DFT results

Hf2Ta2WC5 (R-3m), neutral C vacancy (next to 3 Ta and 3 W), 40-atom cell; r²SCAN; density of states N(E) averaged over approximately E_F ± 0.4 eV: 0.255 states/eV per atom
Al3 As4 Ga2 P1 (Imm2, no. 44), neutral vacant Ga site (next to 4 As), 30-atom supercell; r2SCAN+D3(BJ); theoretical largest gap near E_F: 1.486 eV; theoretical occupied-unoccupied gap: 0.000 eV
Ge2 S1 Se3 Y6 (P-1, no. 2), neutral vacant Ge site, 36-atom supercell, referenced to the pure elements; HSE06 (remark: doubtful: it includes the strain energy of another functional's geometry); ΔE_f: 2.87 eV
Al2 Ga1 In2 N7 Sc2 (Cm, no. 8); r²SCAN; volume per atom: 10.7 Å^3/atom
Sb2 Ti6 V1 (P-62m, no. 189); PBEsol+DMFT; largest long-lived d-shell local moment in the paramagnetic state: 0.209 μ_B; maximum equal-time d-shell moment: 1.895 μ_B
Sc2CuGa2 (C2/m); HSE06; theoretical bandgap energy: 0.00 eV
Fe4 Mn3 (R3, no. 146), Ni-for-Fe substitution (site 2 of 2), 1 of 20 replaced; GGA-PBEsol (remark: doubtful); density of states N(E) averaged over approximately E_F ± 0.4 eV: 1.337 states/eV per atom; spin polarization near E_F: 20.57 %; total magnetization of the cell: 44.12 μ_B; highest spin moment of any atom: 2.139 μ_B
Ag1 Cu1 Sc1 Y1(110) (F-43m, no. 216), 4.8-Å-thick slab; HSE12; density of states N(E) averaged over approximately E_F ± 0.2 eV: 0.658 states/eV per atom
Co4 Hf3 In4 Ni4 Zr1 (P-43m, no. 215); BEEF-vdW (remark: doubtful); volume per atom: 15.6 Å^3/atom
Ga1 Hf1 Ti1 Zn1 (I-4m2, no. 119); HSE06; theoretical bandgap energy: 0.00 eV
Ba1 F12 Rh2 (P-1, no. 2), isolated sheet, 1 layer thick; r2SCAN+D3(BJ); highest spin moment of any atom: 1.064 μ_B
Ag1 Al7 Ca2 (C222, no. 21), Zn-for-Al substitution (site 4 of 5), 1 of 21 replaced; GGA-PBEsol; substitution energy: -0.29 eV
BaRhIrSn2 (I-4m2), (100) surface, 6.7 Å film; PET-OMat-S (machine-learned potential); specific surface energy: 0.85 J/m²
Ag3 Cu1 Sc2 (P4mm, no. 99); GGA-PBEsol; density of states N(E) averaged over approximately E_F ± 0.4 eV: 0.391 states/eV per atom
Bi1 Fe1 O4(110) (I4_1md, no. 109), 9.7-Å-thick slab; r²SCAN; specific surface energy: 0.64 J/m²
W3Mo3Al2 (Pmm2); HSEsol; B_0: 272 GPa